| compound | case | method | remark | min. Hf-O bond distance [Å] | maximum bond distance r_max(Hf–O) [Å] | min. Hf-F bond distance [Å] | maximum bond distance r_max(Hf–F) [Å] | Hf–O(ads) bond length [Å] |
|---|---|---|---|---|---|---|---|---|
| fluorinated monoclinic HfO2(-111), with 18.3 F per nm² | surface Hf atom (bonded to 3 O and 4 F, and to O of the adsorbate; 2.1 Å below the adsorbate-free surface's top heavy atom) beside intact adsorbed HCOOH, coverage 0.76 per nm² | r2SCAN+rVV10 | the surface is metastable, as it has a lower form; a bond of the surface opens | 1.96 | 2.30 | 2.05 | 2.39 | 2.20 |